DFT results

Si2H6 adsorbed on Cl/Si(100)-(2×1) at one Cl per dimer atom (1.18 nm² cell) was studied in transition-state theory on ωB97M-V//r2SCAN+rVV10 (remark: not checked against measurements; a lower, reacted state exists), where its log10 of the rate coefficient for molecular desorption in s⁻¹ at 150 °C equals 12.8.
Tetraisopropoxohafnium adsorbed on a full inhibitor layer of acetic acid (bound by AcOH + NH2* → C2H3O2* + NH3; 4.3 per nm²) on amorphous Si3N4, surface groups: 4.3 NH2/nm² + 4.3 NH/nm² (1.16 nm² cell) was studied in transition-state theory on optB88-vdW//r2SCAN+rVV10 (remark: not checked against measurements; crowded by its periodic images; one patch of a glass that a learned potential made; the slab has a lower form; with estimated vibrations), where its log10 of the rate coefficient for molecular desorption in s⁻¹ at 150 °C equals 7.6, its log10 of the rate coefficient for molecular desorption in s⁻¹ at 250 °C equals 10.6 and its log10 of the rate coefficient for molecular desorption in s⁻¹ at 350 °C equals 12.7.
Within transition-state theory on optB88-vdW//r2SCAN+rVV10, tricarbonyl(trimethylenemethane)ruthenium adsorbed on a full inhibitor layer of acetylacetone (enol) (bound by Hacac → C5H7O2* + ½ H2; 2.7 per nm²) on clean (110) surface of tungsten (1.48 nm² cell) (remark: not checked against measurements; with estimated vibrations) is found to have a log10 of the rate coefficient for molecular desorption in s⁻¹ at 150 °C of 12.0.
Aniline adsorbed on SiO2(101) (α-cristobalite, 4.9 Si-H/nm²) (1.63 nm² cell) was studied in transition-state theory on ωB97M-V//r2SCAN+rVV10 (remark: not checked against measurements), where its log10 of the rate coefficient for molecular desorption in s⁻¹ at 150 °C equals 11.8 and its log10 of the rate coefficient for molecular desorption in s⁻¹ at 250 °C equals 12.7.
Dichlorobis(cyclopentadienyl)hafnium adsorbed on a full inhibitor layer of butanethiol (bound by BuSH → C4H9S* + ½ H2; 6.1 per nm²) on bare Cu(111) (1.48 nm² cell) was studied in transition-state theory on optB88-vdW//r2SCAN+rVV10 (remark: not checked against measurements; with estimated vibrations), where its log10 of the rate coefficient for molecular desorption in s⁻¹ at 150 °C equals 11.2 and its log10 of the rate coefficient for molecular desorption in s⁻¹ at 250 °C equals 12.5.
MoO2Cl2 adsorbed on a full inhibitor layer of hexamethyldisilazane (bound by SiMe3(NHSiMe3) + H* → SiC3H9* + SiC3H11N; 2.7 per nm²) on amorphous Al2O3 with 7.2 OH per nm² (1.11 nm² cell) was studied in transition-state theory on HSE06-D3(BJ)//r2SCAN+rVV10 (remark: not checked against measurements; one patch of a glass that a learned potential made; the slab has a lower form; with estimated vibrations), where its log10 of the rate coefficient for molecular desorption in s⁻¹ at 250 °C equals 12.1.
Tricarbonyl(cycloheptatriene)molybdenum adsorbed on a full inhibitor layer of 3-hexyne (bound by hexyne → C6H9* + ½ H2; 3.3 per nm²), less one molecule per cell, on bare Mo(110) (1.54 nm² cell) was studied in transition-state theory on optB88-vdW//r2SCAN+rVV10 (remark: not checked against measurements; with estimated vibrations), where its log10 of the rate coefficient for molecular desorption in s⁻¹ at 150 °C equals 11.0 and its log10 of the rate coefficient for molecular desorption in s⁻¹ at 250 °C equals 13.0.
Within transition-state theory on optB88-vdW//r2SCAN+rVV10, (2,4-dimethylpentadienyl)(ethylcyclopentadienyl)ruthenium adsorbed on a full inhibitor layer of butylphosphonic acid (bound by BuPO3H2 → PC4H10O3* + ½ H2; 5.7 per nm²), less one molecule per cell, on clean (0001) surface of ruthenium (1.57 nm² cell) (remark: not checked against measurements; the reference layer relaxed to a lower form; with estimated vibrations) is found to have a log10 of the rate coefficient for molecular desorption in s⁻¹ at 150 °C of 11.2 and a log10 of the rate coefficient for molecular desorption in s⁻¹ at 250 °C of 12.7.
Butanethiol adsorbed on hydrogen-passivated Si0.5Ge0.5(100)-(2×1) surface with a single H on every dimer atom (1.22 nm² cell) was studied in transition-state theory on ωB97M-V//r2SCAN+rVV10 (remark: not checked against measurements; one random arrangement of the alloy), where its log10 of the rate coefficient for molecular desorption in s⁻¹ at 150 °C equals 12.1 and its log10 of the rate coefficient for molecular desorption in s⁻¹ at 250 °C equals 13.0.